First-principles data

MnCrB$_{4}$ in #191 was studied in optB86b-vdW, where its electronic density of states near the Fermi level (within about 0.4 eV) equals 0.567 states/eV per atom, its spin polarization near the Fermi level equals 28.59 % and its maximum local spin moment equals 1.708 μB.

Within GGA-PBEsol, Ta$_{3}$W$_{3}$Mo$_{2}$ in #71 (uniaxial strain ∥ [001]: +1.2%) is found to have an electronic density of states near the Fermi level (within about 0.2 eV) of 0.471 states/eV per atom, a strain energy of 2.189 meV/atom and a longitudinal stress in uniaxial tension (+) or compression (−) of 3.579 GPa.

Experiment gives KTaO3 (Pm-3m) a Poisson's ratio of 0.27 and a Debye temperature of 311 K (single crystal). perovskite KTaO$_{3}$ was studied in GGA-PBEsol, where its Poisson's ratio (Hill) equals 0.239, its aggregate compressional wave velocity V$_{P}$ equals 7.323 km s⁻¹, its polycrystalline transverse sound velocity equals 4.289 km s⁻¹ and its Debye temperature (elastic) equals 606.8 K.

Within r²SCAN, Pd2CoNiGe2 in P-4m2 is found to have a lattice constant a of 3.599 angstrom, a lattice parameter c of 6.233 angstrom, a crystallographic density D$_{x}$ of 9.786 g/cc and a mean nearest-neighbour (NN) spacing of 2.380 angstrom.

C$_{14}$H$_{8}$Se$_{2}$ in #14 was studied in HSE06+D3(BJ), where its computed E$_{g}$ (direct) equals 3.141 eV, its Voigt–Reuss–Hill shear modulus equals 4.78 GPa, its Young's modulus (Voigt–Reuss–Hill average) equals 12.46 GPa and its Poisson's ratio (Hill) equals 0.303.

MgNb5O12 in C2 was studied in HSE (remark: doubtful: a missing or small moment may come from starting with too little spin, or none), where its computed energy gap equals 0.0 eV.

In$_{3}$Se$_{2}$S in #156 was studied in PET-OMat-S+D3(BJ) (machine-learned potential), where its mean atomic volume equals 28 Å^3/atom.

Within GGA-PBEsol, YCo2Mg3 in P6/mmm is found to have a heat of formation of 0.2 eV atom⁻¹.

Au6CdBi in Pmm2 was studied in GGA-PBEsol, where its heat of formation equals 0.0 eV atom⁻¹.

Within MACE-MPA-0 (machine-learned potential), La$_{3}$Al$_{15}$Ge$_{5}$O$_{37}$ in #9 is found to have a mean atomic volume of 11 Å^3/atom.

Mg2HfZrRh2Ga2 in Fmm2 was studied in BEEF-vdW, where its mean atomic volume equals 18 Å^3/atom.

Within SOGGA11, TaWCo$_{3}$Cu in #160 is found to have a mean atomic volume of 13 Å^3/atom.

Within SevenNet-l3i5+D3(BJ) (machine-learned potential), Cu$_{2}$NbVO$_{6}$ in #146 (uniaxial strain ∥ [0001]: -3%) is found to have a strain energy of 3.531 meV/atom and a longitudinal stress in uniaxial tension (+) or compression (−) of -3.521 GPa.

NbWMoCo$_{5}$ in #38 was studied in PET-OMat-S (machine-learned potential), where its incompressibility equals 228 GPa.

Within r²SCAN, Mn$_{6}$Al$_{5}$Ge in #65 is found to have an electronic density of states near the Fermi level (within about 0.4 eV) of 0.674 states/eV per atom, a spin polarization near the Fermi level of -24.97 % and a maximum local spin moment of 2.849 μB.

Zr2IrCo in R-3m was studied in MACE-MPA-0 (machine-learned potential), where its heat of formation equals -0.6 eV atom⁻¹.